Calculated properties

[LAK + Landauer transport] bcc Mo(110) / about 10 Å of melt-quenched Ta / bcc Mo(110) junction, minimum-energy sample out of 2 small ones, bottom layer first, close-packed directions ∥ (remark: the same calculation in r2SCAN missed its lab check on sharp joins of pure metals; a learned potential made the glass; the film has at least partly crystallized): RA = 1.54 fΩ m², R̄ = 63.2 %, G/A (Landauer) = 0.4106 ×10¹⁵ S/m²